- CaZrTeO6 (space group P312): r²SCAN (remark: without LO-TO splitting) highest Γ-point phonon frequency 686 1/cm
- tetragonal Fe2 Na2 O1 S2 (space group No. 139): CHGNet 0.3.0 (machine-learned potential) (remark: without LO-TO splitting) highest Γ-point phonon frequency 338 1/cm
- monoclinic Cd1 Hg1 Se3 Zn1 (space group No. 9), +2% axial strain in the [010] direction: GGA-PBEsol (remark: without LO-TO splitting) highest Γ-point phonon frequency 207 1/cm
- tetragonal Ba1 P1 Ru2 Si1 (space group No. 107): GGA-PBEsol (remark: without LO-TO splitting) highest Γ-point phonon frequency 393 1/cm